{"formula": "Al₄CoIr₅", "sg": "P4/mmm, tetragonal", "case": "+1% (001) biaxial strain", "xc": "DFT (PBEsol)", "lattice constant a [Å]": 3.001, "lattice constant c [Å]": 14.82, "density [g/cm³]": 14.04, "mean distance to the nearest neighbour [Å]": 2.570, "shortest distance from Al to its first shell of neighbours [Å]": 2.551, "longest distance from Al to its first shell of neighbours [Å]": 3.015}